First-principles data

Within r2SCAN, a Ga atom (bonded to 4 O; 3.49 Å from the defect) at interstitial H (charge -1; as H on metal; nearest metals Zn at 1.8 Å, In at 1.8 Å, In at 2.7 Å, Zn at 3.3 Å and Zn at 3.3 Å) in non-crystalline In–Ga–Zn oxide with [In]:[Ga]:[Zn] = 3:2:1 (remark: not checked against measurements; a learned potential made the glass; usually not the lowest form at this charge; without the cell's charged background, about 0.2 eV higher per unit of positive charge; with the core hole its sign may differ) is found to have an initial-state Ga 1s binding-energy shift (relative to its element's mean in the defect-free film) of 0.00 eV and an initial-state Ga 1s binding-energy shift (relative to the same atom without the defect) of -0.05 eV.
A Ga atom (bonded to 5 O; 3.86 Å from the defect) at interstitial H (charge -1; as H on metal; nearest metals Zn at 1.7 Å, Ga at 1.7 Å, Ga at 3.2 Å, Ga at 3.3 Å and Ga at 3.4 Å) in amorphous Ga-Zn oxide (Ga:Zn = 2:1) was studied in r2SCAN (remark: not checked against measurements; a learned potential made the glass; usually not the lowest form at this charge; includes a lasting rearrangement of the glass; without the cell's charged background, about 0.2 eV higher per unit of positive charge; with the core hole its sign may differ), where its initial-state Ga 1s binding-energy shift (relative to its element's mean in the defect-free film) equals 0.45 eV and its initial-state Ga 1s binding-energy shift (relative to the same atom without the defect) equals 0.35 eV.
A Ga atom (bonded to 4 O; 3.40 Å from the defect) at interstitial H (charge -1; as H on metal; nearest metals In at 1.7 Å, In at 2.7 Å, In at 2.9 Å, In at 3.3 Å and In at 3.4 Å) in amorphous indium gallium oxide with an atomic In:Ga ratio of 2:1 was studied in r2SCAN (remark: not checked against measurements; a learned potential made the glass; usually not the lowest form at this charge; includes a lasting rearrangement of the glass; without the cell's charged background, about 0.2 eV higher per unit of positive charge; with the core hole its sign may differ), where its initial-state Ga 1s binding-energy shift (relative to its element's mean in the defect-free film) equals 0.25 eV and its initial-state Ga 1s binding-energy shift (relative to the same atom without the defect) equals -0.12 eV.
Within r2SCAN, a Ga atom (bonded to 4 O; 3.77 Å from the defect) at interstitial H (charge +1; as a hydroxyl; nearest metals Zn at 2.4 Å, Zn at 2.5 Å, Zn at 2.6 Å, Zn at 3.2 Å and Zn at 3.2 Å) in amorphous Ga-Zn oxide (Ga:Zn = 1:2) (remark: not checked against measurements; a learned potential made the glass; without the cell's charged background, about 0.2 eV higher per unit of positive charge; with the core hole its sign may differ) is found to have an initial-state Ga 1s binding-energy shift (relative to its element's mean in the defect-free film) of -0.52 eV and an initial-state Ga 1s binding-energy shift (relative to the same atom without the defect) of -0.20 eV.